Simulation summary

r²SCAN+rVV10 gives CuTlSe4 (Pna2_1) (remark: with spin-orbit coupling) an energy above the lowest-energy combination of other phases of 42 meV per atom.

r2SCAN gives AlCdGe3Si3AsS (R3m) an energy above the lowest-energy combination of other phases of 33 meV per atom.

r2SCAN predicts that LiMg4Cd2Ga (I4/mcm) has an energy above the lowest-energy combination of other phases of 41 meV per atom and a DOS(EF) of 0.34 per eV per atom.

r2SCAN gives Ir8Pt8BeSi7 (F-43m) (remark: with spin-orbit coupling) an energy above the lowest-energy combination of other phases of 42 meV per atom.

vdW-DF-cx gives LuSe2 (Immm) an energy above the lowest-energy combination of other phases of 25 meV per atom and a DOS(EF) of 0.31 per eV per atom.

r²SCAN+rVV10 predicts that Pt2CuSn2 (P-3m1) (remark: with spin-orbit coupling) has an energy above the lowest-energy combination of other phases of 111 meV per atom.

r2SCAN gives Ru6Mn2N (P-3m1) an energy above the lowest-energy combination of other phases of 42 meV per atom and a DOS(EF) of 0.69 per eV per atom.

r²SCAN+U predicts that Zn4CuO5 (I-4) has an energy above the lowest-energy combination of other phases of 75 meV per atom.

r2SCAN gives LiTaIrIn (F-43m) an energy above the lowest-energy combination of other phases of 35 meV per atom.

r²SCAN+D4 gives AtBr (Cmc2_1) (remark: with spin-orbit coupling) an energy above the lowest-energy combination of other phases of 102 meV per atom.

r2SCAN gives Ca2La(O2)2F3 (Cmcm) an energy above the lowest-energy combination of other phases of 88 meV per atom.

r²SCAN+U predicts that Cr7Au3O12 (P6_3/mcm) has an energy above the lowest-energy combination of other phases of 56 meV per atom.

r2SCAN predicts that InMg2B2 (P6_3/mmc) has an energy above the lowest-energy combination of other phases of 29 meV per atom and a DOS(EF) of 0.20 per eV per atom.

r²SCAN+rVV10 predicts that Cu3Sn (Pm-3m) has an energy above the lowest-energy combination of other phases of 61 meV per atom and a DOS(EF) of 0.27 per eV per atom.

r2SCAN gives LiCuBe4 (F-43m) an energy above the lowest-energy combination of other phases of 9 meV per atom and a DOS(EF) of 0.16 per eV per atom.

r2SCAN predicts that Mg9Y (R-3m) has an energy above the lowest-energy combination of other phases of 70 meV per atom, a cohesion energy of 1.92 eV atom⁻¹ and a DOS(EF) of 0.52 per eV per atom.

r2SCAN predicts that CsHgAlTe3 (P21/c) (remark: with spin-orbit coupling) has an energy above the lowest-energy combination of other phases of 41 meV per atom.

r²SCAN+rVV10 gives Be2LiCsI3BrCl2 (P1) an energy above the lowest-energy combination of other phases of 33 meV per atom.

r²SCAN+rVV10 gives KRaHgAs (F-43m) (remark: with spin-orbit coupling) an energy above the lowest-energy combination of other phases of 34 meV per atom.

r²SCAN+rVV10 predicts that BiMg3Sb5 (I2_12_12_1) has an energy above the lowest-energy combination of other phases of 60 meV per atom.

r2SCAN predicts that Y3CaO2N2 (C2/m) has an energy above the lowest-energy combination of other phases of 36 meV per atom and a DOS(EF) of 0.16 per eV per atom.

r2SCAN predicts that TiLi2S3 (P-1) has an energy above the lowest-energy combination of other phases of -40 meV per atom.

r2SCAN gives Bi2SnPbCs2 (Pnma) (remark: with spin-orbit coupling) an energy above the lowest-energy combination of other phases of 43 meV per atom.

r²SCAN+U predicts that CuTlO (I4_1/acd) (remark: with spin-orbit coupling) has an energy above the lowest-energy combination of other phases of 41 meV per atom.